DFT results

B in-diffusion saddle point at the (111)-oriented Mo surface, B coverage 1.9 atoms/nm², between the most stable subsurface sites at depths of up to 2.15 Å and 2.15–4.3 Å / rev-vdW-DF2 / height of B above the clean surface's top atoms -3.73 Å / distance from B to the nearest Mo 2.03 Å / Bader charge of B -0.75 e